DFT results

Compound	Theory	Remark	log10 of the backward rate constant in site⁻¹ s⁻¹ at 300 °C and unit coverages	log10 of the reaction probability per gas-surface collision at 300 °C
decomposition of surface-bound BH2F to surface-bound BHF and hydrogen adatom on Mo(110)	harmonic transition-state theory on rev-vdW-DF2	this method missed its lab check on barriers	9.1	0.0